DFT results

Calculations on Ga10Cu2MoW3 (P4/mmm) with PET-OMat-S (machine-learned potential) yield a Voigt–Reuss–Hill shear modulus of 80.37 GPa, a VRH Young's modulus of 202.7 GPa, a single-crystal elastic constant C11 of 309.0 GPa, a single-crystal elastic constant C12 of 62.10 GPa, a single-crystal elastic constant C13 of 69.70 GPa and a single-crystal elastic constant C33 of 256.3 GPa.

With r²SCAN, we obtain for InScSr2Te4 (P2/m) a Voigt–Reuss–Hill shear modulus of 22.84 GPa, a VRH Young's modulus of 56.50 GPa, a VRH Poisson's ratio of 0.237, a polycrystalline longitudinal elastic wave velocity vl of 3.576 km s⁻¹, a transverse elastic wave velocity in the polycrystal of 2.100 km s⁻¹ and a Debye temperature derived from elastic moduli of 214.2 K.

Calculations on Mn2B3 (P63/mmc) with PET-OMat-S (machine-learned potential) yield a Voigt–Reuss–Hill shear modulus of 217.1 GPa, a VRH Young's modulus of 520.9 GPa, a single-crystal elastic constant C11 of 498.1 GPa, a single-crystal elastic constant C12 of 142.9 GPa, a single-crystal elastic constant C13 of 164.9 GPa and a single-crystal elastic constant C33 of 692.9 GPa.

Calculations on FeCo7 (P-6m2) with MEAM (force field) yield a Voigt–Reuss–Hill shear modulus of 77.85 GPa, a VRH Young's modulus of 207.3 GPa, a single-crystal elastic constant C11 of 323.0 GPa, a single-crystal elastic constant C12 of 161.9 GPa, a single-crystal elastic constant C13 of 130.8 GPa and a single-crystal elastic constant C33 of 351.1 GPa.

With MACE-MPA-0 (machine-learned potential), we obtain for Cu3SrO4 (Cmmm) a Voigt–Reuss–Hill shear modulus of 32.18 GPa, a VRH Young's modulus of 84.31 GPa, a VRH Poisson's ratio of 0.310, a polycrystalline longitudinal elastic wave velocity vl of 4.772 km s⁻¹, a transverse elastic wave velocity in the polycrystal of 2.504 km s⁻¹ and a Debye temperature derived from elastic moduli of 347.2 K.

With MACE-MPA-0 (machine-learned potential), we obtain for Nb15Al (Pm-3m) a Voigt–Reuss–Hill shear modulus of 18.65 GPa, a VRH Young's modulus of 53.89 GPa, a single-crystal elastic constant C11 of 234.9 GPa, a single-crystal elastic constant C12 of 128.2 GPa, a single-crystal elastic constant C44 of 7.51 GPa and a VRH Poisson's ratio of 0.445.

With r²SCAN, we obtain for In2Al3AsBi4 (R3m) a Voigt–Reuss–Hill shear modulus of 23.10 GPa, a VRH Young's modulus of 59.03 GPa, a single-crystal elastic constant C11 of 78.80 GPa, a single-crystal elastic constant C12 of 29.66 GPa, a single-crystal elastic constant C13 of 23.72 GPa and a single-crystal elastic constant C33 of 86.59 GPa.

With PET-MAD-S 1.6+D3(BJ) (machine-learned potential), we obtain for Ga2Zn2S2Se3 (P-3m1) a Voigt–Reuss–Hill shear modulus of 22.24 GPa, a VRH Young's modulus of 57.20 GPa, a single-crystal elastic constant C11 of 109.5 GPa, a single-crystal elastic constant C12 of 43.70 GPa, a single-crystal elastic constant C13 of 16.55 GPa and a single-crystal elastic constant C33 of 58.58 GPa.

With MACE-MPA-0 (machine-learned potential), we obtain for NbZr4N4 (I4/m) a Voigt–Reuss–Hill shear modulus of 102.1 GPa, a VRH Young's modulus of 264.3 GPa, a single-crystal elastic constant C11 of 346.7 GPa, a single-crystal elastic constant C12 of 165.9 GPa, a single-crystal elastic constant C13 of 119.6 GPa and a single-crystal elastic constant C33 of 423.3 GPa.

With MACE-MPA-0 (machine-learned potential), we obtain for MoCoCu2 (P4/mmm) a Voigt–Reuss–Hill shear modulus of 57.95 GPa, a VRH Young's modulus of 157.8 GPa, a single-crystal elastic constant C11 of 253.0 GPa, a single-crystal elastic constant C12 of 202.8 GPa, a single-crystal elastic constant C13 of 147.9 GPa and a single-crystal elastic constant C33 of 229.6 GPa.

With MACE-MPA-0 (machine-learned potential), we obtain for FeNi2 (P2/m) a Voigt–Reuss–Hill shear modulus of 89.96 GPa, a VRH Young's modulus of 233.1 GPa, a VRH Poisson's ratio of 0.296, a polycrystalline longitudinal elastic wave velocity vl of 6.040 km s⁻¹, a transverse elastic wave velocity in the polycrystal of 3.252 km s⁻¹ and a Debye temperature derived from elastic moduli of 482.1 K.

Calculations on FeRuZrSi (F-43m) with GGA-PBEsol yield a Voigt–Reuss–Hill shear modulus of 103.5 GPa, a VRH Young's modulus of 269.9 GPa, a single-crystal elastic constant C11 of 401.3 GPa, a single-crystal elastic constant C12 of 142.2 GPa and a single-crystal elastic constant C44 of 89.12 GPa.

Calculations on LiRbGeF6 (P312) with LDA yield a Voigt–Reuss–Hill shear modulus of 15.95 GPa, a VRH Young's modulus of 42.66 GPa, a single-crystal elastic constant C11 of 66.18 GPa, a single-crystal elastic constant C12 of 34.13 GPa and a single-crystal elastic constant C13 of 31.55 GPa.

Calculations on GaPtZrLi (F-43m) with MACE-MPA-0 (machine-learned potential) yield a Voigt–Reuss–Hill shear modulus of 60.30 GPa, a VRH Young's modulus of 159.7 GPa, a single-crystal elastic constant C11 of 194.1 GPa, a single-crystal elastic constant C12 of 130.4 GPa, a single-crystal elastic constant C44 of 92.33 GPa and a VRH Poisson's ratio of 0.324.

With PET-OMat-S+D3(BJ) (machine-learned potential), we obtain for ScLiSeTe (R3m) a Voigt–Reuss–Hill shear modulus of 5.73 GPa, a VRH Young's modulus of 16.27 GPa, a single-crystal elastic constant C11 of 60.68 GPa, a single-crystal elastic constant C12 of 47.66 GPa, a single-crystal elastic constant C13 of 24.56 GPa and a single-crystal elastic constant C33 of 30.16 GPa.

With GGA-PBEsol, we obtain for BiYNa2Te4 (P2/m) a Voigt–Reuss–Hill shear modulus of 17.90 GPa, a VRH Young's modulus of 45.00 GPa, a VRH Poisson's ratio of 0.257, a polycrystalline longitudinal elastic wave velocity vl of 3.115 km s⁻¹ and a transverse elastic wave velocity in the polycrystal of 1.781 km s⁻¹.

Calculations on Sn3Ca2O8 (C2/m) with GGA-PBEsol yield a Voigt–Reuss–Hill shear modulus of 48.17 GPa, a VRH Young's modulus of 126.9 GPa, a VRH Poisson's ratio of 0.317, a polycrystalline longitudinal elastic wave velocity vl of 5.886 km s⁻¹ and a transverse elastic wave velocity in the polycrystal of 3.045 km s⁻¹.

Calculations on Hg2Zn3MgTe6 (C2) with PET-OMat-S (machine-learned potential) yield a Voigt–Reuss–Hill shear modulus of 17.20 GPa, a VRH Young's modulus of 44.73 GPa, a VRH Poisson's ratio of 0.301, a polycrystalline longitudinal elastic wave velocity vl of 3.203 km s⁻¹, a transverse elastic wave velocity in the polycrystal of 1.710 km s⁻¹ and a Debye temperature derived from elastic moduli of 177.9 K.

With GGA-PBEsol, we obtain for GaInPSb (P2221) a Voigt–Reuss–Hill shear modulus of 29.91 GPa, a VRH Young's modulus of 76.50 GPa, a VRH Poisson's ratio of 0.279, a Vickers hardness HV from an empirical formula of 4.517 GPa, a polycrystalline longitudinal elastic wave velocity vl of 4.323 km s⁻¹ and a transverse elastic wave velocity in the polycrystal of 2.395 km s⁻¹.

With GGA-PBEsol, we obtain for TcMnF6 (Fm-3m) (ferromagnetic order) a Voigt–Reuss–Hill shear modulus of 28.09 GPa, a VRH Young's modulus of 75.58 GPa, a single-crystal elastic constant C11 of 179.6 GPa, a single-crystal elastic constant C12 of 32.55 GPa, a single-crystal elastic constant C44 of 12.79 GPa and a maximum atom-resolved spin moment of 4.475 μ_B.

Calculations on Pt3Pd3V2 (Pmmm) with SevenNet-0 (machine-learned potential) yield a Voigt–Reuss–Hill shear modulus of 54.49 GPa, a VRH Young's modulus of 150.2 GPa, a VRH Poisson's ratio of 0.379, a polycrystalline longitudinal elastic wave velocity vl of 4.460 km s⁻¹, a transverse elastic wave velocity in the polycrystal of 1.970 km s⁻¹ and a Debye temperature derived from elastic moduli of 269.2 K.

With MACE-MPA-0 (machine-learned potential), we obtain for NiMn2W (P4/mmm) a Voigt–Reuss–Hill shear modulus of 95.39 GPa, a VRH Young's modulus of 246.2 GPa, a single-crystal elastic constant C11 of 277.6 GPa, a single-crystal elastic constant C12 of 146.1 GPa, a single-crystal elastic constant C13 of 163.2 GPa and a single-crystal elastic constant C33 of 262.6 GPa.

With MACE-MPA-0 (machine-learned potential), we obtain for Pd2RhFe5 (I4/mmm) a Voigt–Reuss–Hill shear modulus of 52.80 GPa, a VRH Young's modulus of 143.4 GPa, a single-crystal elastic constant C11 of 258.8 GPa, a single-crystal elastic constant C12 of 80.69 GPa, a single-crystal elastic constant C13 of 163.0 GPa and a single-crystal elastic constant C33 of 191.8 GPa.

Calculations on cubic double perovskite strontium aluminum niobate with SevenNet-l3i5 (machine-learned potential) yield a Voigt–Reuss–Hill shear modulus of 92.33 GPa, a VRH Young's modulus of 233.9 GPa, a single-crystal elastic constant C11 of 267.9 GPa, a single-crystal elastic constant C12 of 116.9 GPa, a single-crystal elastic constant C44 of 105.6 GPa and a VRH Poisson's ratio of 0.267.

With PET-MAD-S 1.6 (machine-learned potential), we obtain for MoZr4Ge3 (I4/mcm) a Voigt–Reuss–Hill shear modulus of 62.07 GPa, a VRH Young's modulus of 160.0 GPa, a single-crystal elastic constant C11 of 238.2 GPa, a single-crystal elastic constant C12 of 94.71 GPa, a single-crystal elastic constant C13 of 57.59 GPa and a single-crystal elastic constant C33 of 243.0 GPa.

With PET-MAD-S 1.6 (machine-learned potential), we obtain for AgScO2 (P63/mmc) (cell parameters taken from LuAgO2) a Voigt–Reuss–Hill shear modulus of 41.08 GPa, a VRH Young's modulus of 104.9 GPa, a single-crystal elastic constant C11 of 140.9 GPa, a single-crystal elastic constant C12 of 28.92 GPa, a single-crystal elastic constant C13 of 38.56 GPa and a single-crystal elastic constant C33 of 229.2 GPa.

Calculations on SrCsSb (P63/mmc) with MACE-MPA-0 (machine-learned potential) yield a Voigt–Reuss–Hill shear modulus of 16.19 GPa, a VRH Young's modulus of 39.88 GPa, a single-crystal elastic constant C11 of 49.89 GPa, a single-crystal elastic constant C12 of 18.01 GPa, a single-crystal elastic constant C13 of 16.08 GPa and a single-crystal elastic constant C33 of 30.36 GPa.

With SevenNet-0 (machine-learned potential), we obtain for rubidium tellurate (I4/mmm) a Voigt–Reuss–Hill shear modulus of 32.25 GPa, a VRH Young's modulus of 76.56 GPa, a single-crystal elastic constant C11 of 138.5 GPa, a single-crystal elastic constant C12 of 19.09 GPa, a single-crystal elastic constant C13 of 14.86 GPa and a single-crystal elastic constant C33 of 44.14 GPa.

Calculations on Ag3Au (Pmm2) with r²SCAN yield a Voigt–Reuss–Hill shear modulus of 29.82 GPa, a VRH Young's modulus of 82.32 GPa, a VRH Poisson's ratio of 0.380, a polycrystalline longitudinal elastic wave velocity vl of 3.524 km s⁻¹, a transverse elastic wave velocity in the polycrystal of 1.550 km s⁻¹ and a Debye temperature derived from elastic moduli of 201.0 K.

Calculations on Au7Pt3 (Amm2) with PET-OMat-S (machine-learned potential) yield a Voigt–Reuss–Hill shear modulus of 20.54 GPa, a VRH Young's modulus of 59.12 GPa, a VRH Poisson's ratio of 0.439, a polycrystalline longitudinal elastic wave velocity vl of 3.151 km s⁻¹, a transverse elastic wave velocity in the polycrystal of 1.040 km s⁻¹ and a Debye temperature derived from elastic moduli of 136.6 K.

Calculations on Cu6PtCo (P-6m2) (cell parameters taken from CoPtNi6) with PET-OMat-S (machine-learned potential) yield a Voigt–Reuss–Hill shear modulus of 64.18 GPa, a VRH Young's modulus of 175.5 GPa, a single-crystal elastic constant C11 of 321.1 GPa, a single-crystal elastic constant C12 of 201.9 GPa, a single-crystal elastic constant C13 of 146.0 GPa and a single-crystal elastic constant C33 of 351.4 GPa.

With PET-OMat-S (machine-learned potential), we obtain for V2NbZrGe2 (P4mm) a Voigt–Reuss–Hill shear modulus of 53.70 GPa, a VRH Young's modulus of 144.9 GPa, a single-crystal elastic constant C11 of 194.4 GPa, a single-crystal elastic constant C12 of 184.8 GPa, a single-crystal elastic constant C13 of 92.78 GPa and a single-crystal elastic constant C33 of 309.1 GPa.